Simulation summary

* BaMg2AgSi (I4mm, No. 107): PET-OMAD-S (machine-learned potential) incompressibility 43 GPa
* LiScAuTl (F-43m, No. 216): PBEsol incompressibility 88 GPa
* AuIn2Pd2Sb (R-3m): PET-OMAD-S (machine-learned potential) incompressibility 103 GPa
* Ga3AlP2Sb2 (R3m, No. 160): PBEsol incompressibility 63 GPa
* Sc2SSe2 (Immm, No. 71): PET-OMAD-S (machine-learned potential) incompressibility 52 GPa
* NaCaP (F-43m, No. 216): LDA incompressibility 43 GPa
* SrMg2H6 (P4/mmm): N12 incompressibility 44 GPa
* Ti2Ta3 (C2/m, No. 12): PBEsol incompressibility 166 GPa
* Cu3SbTe3S (R3m, No. 160): PBEsol incompressibility 61 GPa
* Ga5P4As (I-4m2, No. 119): PBEsol incompressibility 82 GPa
* RbSr2TaO5 (Immm): SevenNet-l3i5 (machine-learned potential) incompressibility 95 GPa
* CoAl3 (Cmcm, No. 63): EAM (force field) incompressibility 96 GPa
* MgMnCo4Au2N2 (I4/mmm, No. 139): PBEsol incompressibility 199 GPa
* RbLiSeO4 (F-43m, No. 216): MACE-MPA-0+D3(BJ) (machine-learned potential) incompressibility 39 GPa
* TaNbVN3 (Amm2, No. 38): PBEsol incompressibility 343 GPa
* BaCa3CdTe5 (Cm, No. 8): PET-OMAD-S+D3(BJ) (machine-learned potential) incompressibility 43 GPa